Computed values

When tetragonal RuFe2ZnC (#123) (at 10 GPa) is calculated with LDA+SOC, the net spin moment is 0.59 μ_B/atom. We ran SCAN+rVV10 on monoclinic Sr2IrO4 (distrontium iridium tetroxide) (#10) and found that its net spin moment is 0.14 μ_B/atom. Experiment gives Sr2IrO4 (I41/acd) a saturation moment per atom of 0.02 μB (weak ferromagnetic moment from spin canting, approximate). When Hf8NiCo3 (P4/mmm) is calculated with r²SCAN, the net spin moment is 0.30 μ_B/atom. When tetragonal ZrMnNi6 (#123) is calculated with GGA-PBEsol, the net spin moment is 0.53 μ_B/atom.